At the DFT-HSE06 level, substitutional aluminum on the gallium site adjacent to a gallium vacancy defect (Al_Ga–Vac_Ga) in wurtzite gallium(III) nitride (#186) (charge 0, spin 3/2, about Cs symmetry, nucleus: N with 1 Al at 1.87 Å and 2 Ga at 1.92 Å, 3.51 Å from the atom with the most spin) shows an isotropic ¹⁴N hyperfine coupling a of 11.5 MHz, an axial ¹⁴N hyperfine coupling b (A∥ = a + 2b) of 9.37 MHz, a quadrupole coupling eQVzz/h of ¹⁴N of 2.83 MHz, a field-gradient asymmetry η of 0.48, a net spin on the atom (in its Voronoi cell) of 0.601 electrons and a net s spin on the atom (in its PAW sphere) of 0.020 electrons.
At the harmonic transition-state theory on optB88-vdW//rev-vdW-DF2 level, the reaction CH3CC* + O* → CH2CC* + OH* on the W(110) surface (remark: the same calculation in rev-vdW-DF2 missed its lab check on barriers) shows a log10 of the forward rate constant in s⁻¹ (200 °C, per site at unit coverages) of -5.1, a log10 of the forward rate constant in s⁻¹ (300 °C, per site at unit coverages) of -2.0, a log10 of the forward rate constant in s⁻¹ (400 °C, per site at unit coverages) of 0.2 and a log10 of the backward rate constant in s⁻¹ (300 °C, per site at unit coverages) of 10.5.
At the r²SCAN+rVV10 level, Mo(CO)6 adsorbed on a full inhibitor layer of ethanethiol (bound by EtSH → C2H5S* + ½ H2; 5.9 per nm²), less one molecule per cell, on bare molybdenum(110) (1.54 nm² cell) shows a shortest distance from the molecule's O to an inhibitor's H of 2.53 Å, a height of the precursor's Mo above the undisturbed layer's top heavy atom of 2.1 Å and a net Bader charge of the adsorbed molecule of -0.17 e.
According to RPBE ΔSCF on r²SCAN+rVV10 geometries, an I atom (bonded to Hf, and to Cu of the surface; one of 2 alike) of intact adsorbed HfI4 on bare Cu(111) (coverage 1.14 per nm²) (remark: its lab check passed, but had no case like this) has a core-level I 3d5/2 binding energy (from the Fermi level, calibrated to one measured line) of 619.72 eV.
At the DFT-r2SCAN level, Mo-for-Ti substitution at the (011) twin boundary of C54-TiSi2 (0.88 solute atoms per nm², with a the shortest axis and c the longest) (remark: not checked against measurements; the solute's site lies off the boundary plane) shows a segregation energy from the same sort of site in bulk TiSi2 (negative if bound) (most stable site) of 0.06 eV.
At the HSE06-D3//r²SCAN+rVV10 level, RuO4 adsorbed on amorphous HfO2 with 6.7 OH per nm² (coverage 0.84 per nm², intact) (remark: not checked against measurements; the gap nearly closes, so it's sensitive to the cell and method; one small patch, and a learned potential made the glass) shows an adsorption energy (negative if bound) of -0.76 eV.
At the r²SCAN+rVV10//rev-vdW-DF2 level, the reaction Ta(HBr)N* → TaN* + HBr* on N-terminated ε-TaN(10-11) (remark: this method puts whole depositions too far uphill) shows a reaction energy (each species adsorbed separately) of -0.19 eV.
At the PBEsol ΔSCF on r²SCAN+rVV10 geometries level, an Al atom (bonded to 2 C and Cl, and to O of the surface) of intact adsorbed AlMe2Cl on α-cristobalite SiO2(101) with 2.4 OSiMe3 and 2.4 OH per nm² (coverage 0.61 per nm²) (remark: not checked against measurements; one of several forms of this termination) shows a core-level Al 2p3/2 binding-energy shift (relative to Al bonded to 2 C and Cl in gaseous AlMe2Cl) of -2.16 eV.
According to DFT-r2SCAN, Sn on S's site in zinc-blende CdS (F-43m) has a distance from the Sn atom to its nearest neighbour, S (charge +4) of 2.60 Å and a displacement of the Sn atom from the lattice site (charge +4) of 1.99 Å.
According to r²SCAN-D4/SMD//B3LYP-D4, the cleavage of the Si–N bond by H3PO4 in water for the Si(OH)3-NHBH2 cluster model of SiBN (3 further explicit waters, etchant at 1 mol/L, direct path with no adduct) (remark: this method missed its lab check; the change with temperature is unreliable; ωB97M-V's Si-N barriers are far below those from measured etch rates) has a log10 of the Eyring rate per bond in s⁻¹ (80 °C, 1 mol/L of etchant) of -3.0 and a log10 of the Eyring rate per bond in s⁻¹ (160 °C, 1 mol/L of etchant) of -2.0.
At the transition-state theory on ωB97M-V//r²SCAN+rVV10 level, HfCl4 adsorbed on a full inhibitor layer of benzoic acid (bound by PhCOOH + NH2* → C7H5O2* + NH3; 4.3 per nm²) on amorphous Si3N4 with surface densities of 4.3 NH2 and 4.3 NH per nm² (1.16 nm² cell, gas at 10 Pa) (remark: not checked against measurements; one patch of a glass that a learned potential made; the slab has a lower form; with estimated vibrations) shows a log10 of the equilibrium fractional coverage by the intact molecule, ignoring reactions (250 °C) of -8.8.
According to rev-vdW-DF2, the reaction TiCpCl2* + AlH(CH3)2Cl* → TiHCpCl2* + Al(CH3)2Cl* on Al-terminated Al3Ti(110) (remark: this method missed its lab check; a much lower path may exist) has an activation barrier from the separately adsorbed reactants of 1.16 eV.
According to PBE0-D3(BJ)//ωB97X-D3(BJ), the polar dissociation of an isolated SeCl4 molecule to SeCl3⁺ and Cl⁻ by electron impact (remark: not checked against measurements) has a thermochemical threshold energy at 0 K of 6.50 eV.
At the HSE06 on r²SCAN geometries level, Se replacing N at the I2 fault, (0001) plane, in AlN (aluminum nitride) (#186) (charge +1) (remark: not checked against measurements) shows a segregation energy (on the site nearest the fault plane, negative if bound, from the side of the polar fault on which the guest's energy is lower) of -0.072 eV.
According to B3LYP-D4/C-PCM, the second transition structure in the reaction where H3PO4 cleaves the Si–N bond of Si(OH)3–NH2 (a molecular model of silicon nitride) in water (1 further explicit water, etchant at 1 mol/L, associative path; at this point: Si-N breaks and H transfer) has a Si-N distance (bond to the leaving group) of 3.018 Å and a magnitude of the imaginary frequency of 138 cm-1.
At the r²SCAN+rVV10 level, the band of the symmetric Si-H stretch of SiH2 bonded to C and Ge (one mode per cell) at the reacting site after the step SiH3CH3(g) → SiH2CH3* + H* (at neighbouring atoms of two dimers in one row (bare Ge and bare Ge)) on Si(001)-2×1 surface without adsorbates (2.4 nm² cell) (remark: the product may have lower forms) shows a mean length of the stretching bonds of 1.485 Å and a Cartesian force constant between the bond's two atoms (along the bond) of 16.6 eV/Å².
At the r²SCAN+rVV10//rev-vdW-DF2 level, CH2CH* dissociation to CH2C* + H* at the (111) surface of rhodium (remark: not checked against measurements; the slab's lower magnetic state isn't used) shows a reaction energy (each species adsorbed separately) of -0.53 eV.
At the harmonic transition-state theory on RPBE//rev-vdW-DF2 level, the reaction Al(C2H5)3F* → Al(C2H5)2F* + C2H5* on Al-terminated γ-TiAl(110) shows a log10 of the forward rate constant in s⁻¹ (200 °C) of 2.7, a log10 of the forward rate constant in s⁻¹ (300 °C) of 4.3, a log10 of the forward rate constant in s⁻¹ (400 °C) of 5.4 and a log10 of the backward rate constant in s⁻¹ (300 °C, per site at unit coverages) of 3.4.
At the DFT-r2SCAN level, an O atom (bonded to 3 In and 1 Zn; to 4 In and 1 Zn without the defect; 3.34 Å from the defect) at an O vacancy (charge +2; the missing O was bonded to 4 In; nearest metals In at 2.1 Å, In at 2.2 Å, In at 2.4 Å, In at 2.8 Å and In at 3.6 Å) in amorphous In-Zn-O with In:Zn = 5:1 (remark: such values missed their lab check; a learned potential made the glass) shows a quadrupole coupling C_Q of ¹⁷O of -1.23 MHz and a field-gradient asymmetry η of 0.84.
At the harmonic transition-state theory on optB88-vdW//rev-vdW-DF2 level, H atom transfer from adsorbed SiH3I to the Si-terminated CoSi2(111) surface, leaving SiH2I* (remark: the same calculation in rev-vdW-DF2 missed its lab check on barriers; the saddle is mainly another motion than the bond's breaking) shows a log10 of the forward rate constant in s⁻¹ (200 °C) of 8.7, a log10 of the forward rate constant in s⁻¹ (300 °C) of 9.4, a log10 of the forward rate constant in s⁻¹ (400 °C) of 9.8, a log10 of the backward rate constant in s⁻¹ (300 °C, per site at unit coverages) of 1.9 and a log10 of the reaction probability per collision from the gas (300 °C) of -2.5.
At the DD-PBE0 on HSE06 geometries level, an arsenic vacancy defect adjacent to a hydrogen interstitial (Vac_As–H_i) in cubic gallium(III) arsenide (charge +1, spin 1/2, about Cs symmetry, nucleus: Ga with 4 As at 2.45 to 2.46 Å, 4.08 Å from the atom with the most spin) (remark: this charge is never the stable one; the isotropic part lacks core polarization) shows an isotropic ⁶⁹Ga hyperfine coupling a of 99.0 MHz and an axial ⁶⁹Ga hyperfine coupling b (A∥ = a + 2b) of 6.16 MHz.
According to DFT-r2SCAN, slip by 1/3[11-2-3] on (01-11) in ZrB2 (P6/mmm) (between atomic planes 1.45 Å apart) has a slip vector length of 4.758 Å.
At the DFT-r2SCAN level, wurtzite AlN with 16.7% Mg and 16.7% Ti on the cation sublattice ((0001) film at +2% biaxial strain, one quasi-random Al32Mg8Ti8N48 cell) (remark: not checked against measurements) shows a longitudinal sound speed along c at open circuit of 8.83 km/s.
At the DFT (LDA) level, perovskite CdTiO3 (stress-free, space group Pna21, pseudocubic axes a ≤ b ≤ c) (remark: the same calculation in r2SCAN+rVV10 missed its lab check; the cell is polar, so this may be a frozen ferroelectric's response) shows a soft-mode frequency along a of 78 cm-1, a soft-mode frequency along b of 78 cm-1, a soft-mode frequency along c of 92 cm-1, a soft-mode share of the ionic permittivity along a of 0.27, a soft-mode share of the ionic permittivity along b of 0.27 and a soft-mode share of the ionic permittivity along c of 0.41.
At the HSE06-D3(BJ) on r²SCAN+rVV10 geometries level, N/1H-WS2 (one N atom, pristine free-standing monolayer) (remark: r2SCAN+rVV10 missed the one such barrier measured; bonds of the sheet break open; partly strain, at r2SCAN+rVV10's lattice constant) shows an energy relative to the free atom (at the transition state for passing through) of 0.50 eV and an energy relative to ½ N2 (at the transition state for passing through) of 5.37 eV.
According to rev-vdW-DF2, RuO(EtCp) adsorbed on Ru(10-15) has a net Bader charge on the adsorbate of -1.01 e, a work function change on adsorption (one adsorbate per 1.35 nm²) of -0.65 eV and a highest harmonic wavenumber of the adsorbate of 3093 cm-1.
According to DFT-r2SCAN, a Zn atom (bonded to 4 O; 3.59 Å from the defect) at an O vacancy (charge 0; the missing O was bonded to 3 Ga; nearest metals Ga at 1.6 Å, Ga at 1.6 Å, Ga at 2.4 Å, Ga at 3.2 Å and Zn at 3.4 Å) in amorphous oxide with a metal composition of In:Ga:Zn = 1:2:1 (remark: such values missed their lab check; a learned potential made the glass) has a quadrupole coupling C_Q of ⁶⁷Zn of 11.9 MHz and a field-gradient asymmetry η of 0.59.
According to LAK on r²SCAN geometries, an O atom (bonded to 2 In and 1 Ga; 2.60 Å from the defect) at an O vacancy holding two H (charge 0; as two H on metals; the missing O was bonded to 3 In and 1 Zn; nearest metals Zn at 1.9 Å, In at 2.2 Å, In at 2.2 Å, In at 2.3 Å and Zn at 3.0 Å) in amorphous InGaZnO4 (remark: such values missed their lab check; a learned potential made the glass) has a quadrupole coupling C_Q of ¹⁷O of 3.46 MHz.
According to transition-state theory on RPBE with r²SCAN+rVV10's prefactor, a single W adatom at a close-packed step of Ag(100) (remark: the same calculation in r2SCAN+rVV10 missed its lab check on barriers; the adatom is metastable, as it's lower once it enters or rearranges the surface; the prefactor is assumed, and may be tenfold off) has a rate per path of descending the step by exchange (25 °C) of 2.2e+08 s⁻¹, a rate per path of descending the step by exchange (100 °C) of 1.4e+09 s⁻¹, a rate per path of descending the step by exchange (250 °C) of 1.1e+10 s⁻¹ and a rate per path of descending the step by exchange (400 °C) of 3.7e+10 s⁻¹.
According to r²SCAN+rVV10, the reaction [C4H9O3P]H* + MoCl5 → [C4H9O3P]MoCl4* + HCl at a full inhibitor layer of butylphosphonic acid (bound by BuPO3H2 → PC4H10O3* + ½ H2; 5.6 per nm²), less one molecule per cell, on clean (100) surface of TiN (1.78 nm² cell) (remark: an unconfirmed saddle) has a reacting H-Cl distance at the transition state of 1.32 Å, a reacting Mo-O distance at the transition state of 2.14 Å, a reacting O-H distance at the transition state of 1.83 Å and a reacting Mo-Cl distance at the transition state of 3.91 Å.
At the r²SCAN+rVV10 level, one HF molecule in methyl-terminated OSG (SiCOH) with Me/Si ≈ 0.33 (Si30C10O55H30 cell) (at one cell's bottleneck, centred 1.83 Å from the nearest atom of the undisturbed glass, closest contact F to H 2.10 Å, at the transition state) (remark: the glass is a bond-switching model; the gas only turns or shifts at the saddle; a lower path may be missing) shows a harmonic wavenumber of the guest with the glass held still (highest mode) of 3980 cm-1, a harmonic wavenumber of the guest with the glass held still (2nd highest mode) of 360 cm-1, a harmonic wavenumber of the guest with the glass held still (3rd highest mode) of 200 cm-1, a harmonic wavenumber of the guest with the glass held still (4th highest mode) of 130 cm-1 and a harmonic wavenumber of the guest with the glass held still (5th highest mode) of 70 cm-1.
According to r²SCAN-D4//ωB97X-D3(BJ), the gas-phase bond fission of IrOI yielding IrI + O (remark: not checked against measurements; a ground state's spin is unsure) has a bond dissociation energy at 0 K of 5.28 eV.